Crystal, Symmetry, Case, Method, Remark, Result
gaseous Al((CH3)3CNH)(CH3)2, -, -, ωB97X-D3(BJ), -, dipole moment 0.59 D
the reaction NH3* + O* → NH2* + OH* on Ru/Si-terminated CsCl-type RuSi(110), -, -, rev-vdW-DF2, -, N-H distance in the transition state (breaking bond) 1.41 Å; H-O distance in the transition state (forming bond) 1.14 Å; magnitude of the transition state's imaginary frequency (rigid slab) 473 cm-1; net Bader charge on the adsorbate in the transition state -1.46 e; zero-point correction to the forward barrier -0.13 eV
lutetium silicide (LuSi), Cmcm, Lu on the Si site (LuSi), r2SCAN + dilute-defect thermodynamics with r2SCAN vibrations, not checked against measurements, log10 of the equilibrium concentration per lattice site at 400 °C (stoichiometric crystal) -32.4; log10 of the equilibrium concentration per lattice site at 400 °C (0.2 at.% excess Lu) -7.0; log10 of the equilibrium concentration per lattice site at 400 °C (0.2 at.% excess Si) -49.5
amorphous 1:2:1 indium-gallium-zinc oxide, -, "O atom (bonded to 1 In and 2 Ga at 1.90 to 2.17 Å), defect-free, quenched sample 1", LAK on r2SCAN geometries, such values missed their lab check; a learned potential made the glass, quadrupole coupling C_Q of ¹⁷O 4.63 MHz
reaction AlCpCl2* → AlCl2* + (Cp)* on Al/Ni-terminated NiAl(110), -, -, harmonic transition-state theory on RPBE//rev-vdW-DF2, -, "log10 of the forward rate constant in s⁻¹ (200 °C) 6.2; log10 of the forward rate constant in s⁻¹ (300 °C) 7.2; log10 of the forward rate constant in s⁻¹ (400 °C) 7.8; log10 of the backward rate constant in s⁻¹ (300 °C, per site at unit coverages) 9.2; log10 of the reaction probability per collision from the gas (300 °C) -7.7"
β-Si3N4(0001) with 6.0 OH and 6.0 NH per nm², -, "reaction O-H* + Ru(EtCp)(dmpd) → O-Ru(dmpd)* + EtCpH (Ru(EtCp)(dmpd) = (2,4-dimethylpentadienyl)(ethylcyclopentadienyl)ruthenium), 1.50 nm² cell, gas at 10 Pa", transition-state theory on optB88-vdW//r2SCAN+rVV10, r2SCAN+rVV10 missed its lab check on sticking probabilities; the slab has a lower form; with estimated vibrations, "log10 of the net rate per site in s⁻¹, ignoring competing reactions (150 °C) -14.5; log10 of the net rate per site in s⁻¹, ignoring competing reactions (250 °C) -11.9; log10 of the net rate per site in s⁻¹, ignoring competing reactions (350 °C) -10.0; log10 of the net rate per site in s⁻¹, ignoring competing reactions (450 °C) -8.6"
palladium–rhenium neutral-atom pair in isolation, -, "lowest electronic state found, relative to the separate atoms", scalar-relativistic MP2, "not checked against measurements; lacks spin-orbit coupling, which matters here", interaction energy (1.1 Å apart) 150.3 eV; interaction energy (1.2 Å apart) 92.37 eV; interaction energy (1.3 Å apart) 56.49 eV; interaction energy (1.4 Å apart) 34.31 eV; interaction energy (1.5 Å apart) 20.73 eV; interaction energy (1.6 Å apart) 12.51 eV
SiGe (F-43m) with 6.25% of the Ge atoms replaced by P (1.5×10²¹ cm⁻³), -, "ordered alloy, periodic array of neutral dopants, at the undoped r2SCAN lattice, no spin-orbit coupling", TASK on r2SCAN geometries, not checked against measurements; the sampled k-points may miss some valleys, Fermi level above the conduction band edge (undoped host with as many electrons in jellium) 0.376 eV
zinc indium gallium oxide (ZnInGaO₄), R3m, "vanadium substitutional on In, ordered model, charge +2, no free-carrier scattering, 1e20 defects/cm³, averaged over directions", HSE06 (partly with r2SCAN force constants) + T-matrix and Boltzmann transport, "the same calculation in r2SCAN missed its lab check on dopants that give free carriers; the defect's scattering is probably a little low; the change in the bonds probably reaches beyond the atoms calculated; the real, disordered material conducts heat much less well", lattice thermal conductivity at 300 K (free paths limited by boundaries to 20 nm) 4.65 W/(m K); lattice thermal conductivity at 300 K (free paths limited by boundaries to 100 nm) 7.52 W/(m K); lattice thermal conductivity at 300 K (free paths limited by boundaries to 1000 nm) 12.4 W/(m K)
Rh(110) slab with a single Pt-for-Rh substitution at 4.0 Å depth, -, -, BEEF-vdW on rescaled rev-vdW-DF2 geometries, the same calculation in rev-vdW-DF2 missed its lab check on pure metals, "substitution energy (Pt taken from solid Pt, Rh returned to solid Rh) -0.02 eV; segregation energy (from the like site 5.2 Å deep, negative if this site is favored) 0.00 eV"
an extra Mg atom in organosilicate glass (SiCOH) with two methyl groups to three Si, -, "charge +1, Fermi level at mid-gap, mean over cells' lowest sites", HSE06 on r2SCAN geometries, not checked against measurements; the glass is a bond-switching model, solution energy (against a free Mg atom) -0.62 eV
"NMe3 adsorbed on hydroxylated monoclinic HfO2(-111), with 2.3 terminal OH and 2.3 bridging OH per nm²", -, "coverage 0.76 per nm², intact", RPBE-D3//r2SCAN+rVV10, not checked against measurements, adsorption energy (negative if bound) -1.23 eV